Relaxed structures from a DFT study of the reaction SiH2I2* → SiHI2* + H* on Si-terminated tetragonal WSi2(112) precovered with 5.6 I per nm²

They can include metastable forms and reference structures, such as a clean host or a free molecule. Learned potentials proposed many of the starting structures, and made any amorphous part.

A slab (I7Si60W24), relaxed in rev-vdW-DF2 with the first 48 atoms held:
91
Lattice="12.8777 0 0 -3.2607 9.6582 0 0 0 27.5" pbc="T T F"
Si 3.079 3.092 6
Si 9.518 3.092 6
Si -0.154 6.311 6
Si 6.285 6.311 6
Si 3.051 9.531 6
Si 9.49 9.531 6
Si 5.51 2.3 6.67
Si 11.949 2.3 6.67
Si 2.276 5.519 6.67
Si 8.715 5.519 6.67
Si -0.957 8.739 6.67
Si 5.482 8.739 6.67
W 1.479 1.485 7.322
W 7.918 1.485 7.322
W 4.685 4.705 7.322
W 11.124 4.705 7.322
W 1.451 7.924 7.322
W 7.89 7.924 7.322
Si 3.887 0.671 7.973
Si 10.326 0.671 7.973
Si 0.654 3.89 7.973
Si 7.093 3.89 7.973
Si 3.86 7.109 7.973
Si 10.299 7.109 7.973
Si 3.085 3.098 8.643
Si 9.524 3.098 8.643
Si -0.148 6.317 8.643
Si 6.29 6.317 8.643
Si 3.057 9.537 8.643
Si 9.496 9.537 8.643
W 5.493 2.283 9.294
W 11.932 2.283 9.294
W 2.26 5.503 9.294
W 8.699 5.503 9.294
W -0.973 8.722 9.294
W 5.465 8.722 9.294
Si 1.462 1.468 9.946
Si 7.901 1.468 9.946
Si 4.668 4.688 9.946
Si 11.107 4.688 9.946
Si 1.435 7.907 9.946
Si 7.874 7.907 9.946
Si 3.893 0.676 10.616
Si 10.332 0.676 10.616
Si 0.66 3.896 10.616
Si 7.099 3.896 10.616
Si 3.866 7.115 10.616
Si 10.304 7.115 10.616
W 3.052 9.531 11.25
W 3.079 3.09 11.266
W 9.501 3.096 11.286
W -0.151 6.313 11.291
W 6.291 6.299 11.286
W 9.492 9.531 11.261
Si 5.466 2.333 11.874
Si 11.945 2.308 11.872
Si 2.301 5.521 11.884
Si 8.72 5.496 11.889
Si 5.442 8.743 11.895
Si -0.966 8.702 11.989
Si 1.46 1.496 12.571
Si 8.02 1.425 12.669
Si 7.867 7.891 12.724
Si 1.472 7.971 12.669
Si 4.677 4.674 12.76
Si 11.108 4.683 12.818
W 3.896 0.704 13.159
W 10.402 0.684 13.175
W 0.705 3.87 13.152
W 3.893 7.141 13.186
W 10.254 7.097 13.167
W 7.117 3.933 13.259
Si 0.184 6.178 13.817
Si 3.07 3.017 13.874
Si 9.513 3.108 13.899
Si 6.24 6.301 13.871
Si 9.489 9.458 13.858
Si 6.1 1.597 14.078
Si 11.921 2.402 14.357
Si 2.657 5.312 14.537
Si 8.617 5.732 14.504
Si 5.727 8.667 14.494
Si 2.666 8.973 14.544
Si 2.059 0.312 14.767
I -1.207 7.112 15.707
I 6.309 3.222 16.016
I 2.566 5.082 17.032
I 8.582 5.805 17.041
I 5.912 8.833 16.972
I 2 8.992 16.984
I 1.4 1.102 17.068
